When a polar o-phase (Pca21) Hf0.5Zr0.5O2 (111) film with 6 layers of metal ions and vacuum on both sides (polar axis c, Hf and Zr in alternate planes, 1×2 cell, with 2 × (OH⁻ added on the positive face and H⁺ added on the negative face), doped with 2 La for Hf and 1 O vacancy per 91 Å² cell, dopants in the middle layers) is calculated with one-shot HSE06 on r²SCAN+rVV10 orbitals and geometries (remark: not checked against measurements), the dopant solution energy (source: hexagonal La2O3, sink: monoclinic HfO2) is 0.716 eV per La.